Computed values

The (20-5) surface plane of monoclinic Cu3NaSb2 [C2/m] was studied in r²SCAN, where its work function Φ equals 3.82 eV.
cubic RhAsS [P2_13] was studied in r²SCAN+rVV10, where its theoretical density equals 7.18 g/cm^3 and its atomization energy per atom equals 4.75 eV atom⁻¹. When RhAsS (pyrite-type derivative) is measured, the density is 7.22 g/cm³ (298 K, X-ray density).
monoclinic Pb3SiO5 [P2_1] was studied in the study of doping limits (r²SCAN, against HSE06's band edges), where its E_CBM − E_pin for n-type doping equals 0.31 eV.
Within r²SCAN, orthorhombic Ga3Ca2 [Cmcm] is found to have a shear modulus of elasticity of 27 GPa and an elastic modulus (E) of 67 GPa.
Ni5HfO4(BO3)2 [Pnma] was studied in r²SCAN+U, where its theoretical density equals 6.17 g/cm^3 and its energy relative to the most stable decomposition products equals -2 meV per atom.
Within r²SCAN+U, monoclinic MnNi3Na6Sb2O12 [P2] (remark: the magnetic order is undecided) is found to have a maximum atomic magnetic moment μ_max of 4.25 μ_B, a magnetic polarization J of 0.13 T and a ferromagnetic stabilization energy relative to the lowest competing magnetic order of -1 meV per magnetic atom.
monoclinic Nb4Ti3Ba2O18 [P2_1/c] was studied in r²SCAN+U, where its total magnetic moment per atom equals 0.00 Bohr magnetons per atom.
Within an optimally tuned hybrid (PBE-based), tetragonal MgAg2GeTe4 [I-4] is found to have a tuned percentage of short-range HF exchange of 32.1 % and a spread of the WF selected for tuning of 3.21 Å².
LiTiO(AsO4) [Pnma] was studied in r²SCAN+rVV10, where its volume equals 11.4 Å^3/atom.
triclinic CoW7P16O56 [P-1] was studied in r²SCAN+U, where its shear modulus of elasticity equals 45 GPa and its elastic modulus (E) equals 108 GPa.
Within HSE06, LaB3O6 [C2/c] is found to have a theoretical direct band gap of 7.46 eV and a bandgap calculated with spin–orbit coupling (SOC) of 7.46 eV.
Within r²SCAN, orthorhombic LaRbSiS4 [Pnma] is found to have a volume of 27.2 Å^3/atom.
monoclinic Ta11Ca8AsO38 [P2] was studied in r²SCANh, where its total magnetic moment per atom equals 0.00 Bohr magnetons per atom.
The (001) surface plane of orthorhombic AgTlS [Pnma] was studied in the study of adsorption in HSE06+D4 (starting from r²SCAN's structures), where its oxygen adsorption energy E_ads at the HSE06-D4 level equals 2.05 eV, its sulfur adsorption energy E_ads at the HSE06-D4 level equals 0.57 eV and its difference in adsorption energies ΔE_ads(O) − ΔE_ads(S) from D4-corrected HSE06 equals 1.484 eV.
Gd3Ga2 [P4/mbm] was studied in r²SCAN (remark: the magnetic order is undecided), where its total magnetic moment per atom equals 0.00 Bohr magnetons per atom.
The (11-20) surface plane of hexagonal Sn3La5C [P6_3/mcm] was studied in r²SCAN, where its surface energy σ equals 0.87 J m⁻².